Computed values

BaZrO3 with the perovskite structure ((001) film at +2% biaxial strain, space group Fmmm) was studied in LDA (remark: not checked against measurements; its symmetry isn't settled), where its calculated band gap equals 3.15 eV. La:ZrO2 (polar Pca2_1, 12.5% cation substitution, dopants clustered on adjacent sites, compensating vacancies on 3.12% of O sites) (stress-free, Zr28La4O62 cell) was studied in r2SCAN+rVV10 (remark: the polar phase is strongly distorted), where its mean Bader charge of La equals 2.14 e, its mean Bader charge of Zr equals 2.68 e and its mean Bader charge of O equals -1.35 e. one Al atom on free-standing monolayer 1H-MoSe2 with two Se vacancies, one in each face and as close as they can be was studied in RPBE on r2SCAN+rVV10 geometries (remark: not checked against measurements), where its barrier to pass through the sheet from where it lands equals 1.67 eV and its barrier to pass through the sheet from its deepest site equals 1.53 eV. The etch step *NH2 + *NH → *N + NH3(g) (NH3 forming from NH2 and a neighbouring NH; once the site has reacted with 3 HCl) on β-Si3N4 (0001), clean surface (1.50 nm² cell) was studied in ωB97M-V//r2SCAN+rVV10 (remark: not checked against measurements; the initial surface may have a lower form; the surface is metastable, as it has a lower form), where its activation barrier equals 1.11 eV, its reverse barrier (from the adsorbed products) equals 1.47 eV and its overall barrier (largest rise from any state to a later one, desorption included) equals 2.13 eV. Within r²SCAN, self-trapped holes (a peroxide at charge +2) in amorphous In-Zn oxide (In:Zn = 5:1) (on atoms within a few Å of an O site at the top of the valence band, originally bonded to Zn at 1.87 Å, Zn at 1.88 Å, In at 2.07 Å) (remark: a learned potential made the glass; not checked against measurements, and a related check on crystals missed; a single hole may be bound too weakly; one site in one model; the holes would rather be in the valence band) is found to have a transition level below conduction band (+2/+1) of 1.06 eV, a transition level below conduction band (+1/0) of 0.92 eV, a transition level above valence band (+2/+1) of -0.17 eV and a transition level above valence band (+1/0) of -0.03 eV. The Sr_Ge defect in α-GeTe (space group R3m) was studied in r2SCAN+rVV10, where its distance from the Sr atom to its nearest neighbour, Te (charge 0) equals 3.15 Å and its displacement of the Sr atom from the lattice site (charge 0) equals 0.30 Å. Within ωB97M-V//ωB97X-D3(BJ), the gas-phase dissociation Hf(CH2tBu)Cl3⁻ → HfCl3⁻ + CH2tBu (remark: not checked against measurements) is found to have a dissociation energy at 0 K of 2.79 eV. Within CCSD(T)//ωB97X-D3(BJ), the gas-phase DEA reaction ZrF(OH) + e⁻ → Zr(OH)⁻ + F (remark: not checked against measurements; a ground state's spin is unsure) is found to have a thermochemical threshold energy at 0 K of 6.09 eV.